Calculations on the band of the antisymmetric Si-H stretch of SiH3 bonded to Si (one mode per cell) at the reacting site after the step Si2H6(g) → Si2H5* + H* (at two bonded surface atoms (bare Si and bare Si)) on Si(110) surface with all other sites capped by H (cell covering 1.3 square nanometres) with r2SCAN+rVV10 (remark: not checked against measurements; the product may have lower forms) yield an infrared intensity (per cell, field normal to the surface) of 1.8 km/mol.

With r2SCAN+rVV10, we obtain for orthorhombic antipolar Hf0.75Zr0.25O2 (space group No. 61, Pbca) containing scandium on 12.5% of its cation sites and charge-balancing oxygen vacancies on 3.12% of its O sites (σ = 0, single SQS configuration, Hf21Zr7Sc4O62) a volume per cation site of 33.10 Å³.

With r2SCAN+rVV10, we obtain for the Mo(110)/w-Al0.67Sc0.33N(0001)/Mo(110) capacitor in short circuit (8 cation planes thick, ordered alloy with zigzag chains of the rarer cation, bcc Mo strained to fit the film, single domain, with Y in place of all the outermost cations at its top interface, polarized away from the top interface, planes counted from the interface that the polarization points away from) (remark: not checked against measurements) a density of states at the Fermi level in cation plane 7 of 0.012 per eV per cation and a density of states at the Fermi level in cation plane 8 of 0.057 per eV per cation.

Calculations on a Zn atom (bonded to 4 O; 3.77 Å from the defect) at interstitial H (charge +1; as a hydroxyl; nearest metals Ga at 2.3 Å, Zn at 2.4 Å, Zn at 2.5 Å, Zn at 2.5 Å and Ga at 2.9 Å) in InGaZnO4 in a low-density amorphous state at 5.53 g/cm³ with r²SCAN (remark: such values missed their lab check; a learned potential made the glass; the sign means little, as η is near 1) yield a quadrupole coupling C_Q of ⁶⁷Zn of -28.4 MHz and a field-gradient asymmetry η of 0.96.